Simulation summary

* InMn2AgTe4 [No. 121]: MACE-MPA-0+D3(BJ) (machine-learned potential) (remark: without LO-TO splitting) highest optical phonon frequency at Γ 180 cm-1
* PbCs2Sb2 [No. 72]: HISS theoretical Eg^dir 1.176 eV
* CoLa2Si [No. 160]: DFT-HSE06 formation energy from the elements -0.4 eV atom⁻¹
* Au4Ti [No. 87], +1.5% strain applied along the [100] axis: MACE-MPA-0 (machine-learned potential) minimum optical phonon frequency ω_min at the Γ point (imaginary modes negative) 56.66 cm-1
* Sc3LaO6 [No. 148]: DFT-PBEsol electron effective mass 1.56 m_0
* YNaSeTe [No. 24]: DFT-HSE06 theoretical VBM–CBM gap 3.1 eV
* GaInZnSe2STe [No. 1]: PET-OMAD-S+D3(BJ) (machine-learned potential) compression modulus 41 GPa
* MgZnO2 [P-6m2], at 4 GPa: DFT-r2SCAN volume 11 Å3/atom